Calculated properties

Ra2CaSeO6 (Fm-3m), (110) surface, 8.8 Å film by PBEsol => VBM depth below vacuum 5.02 eV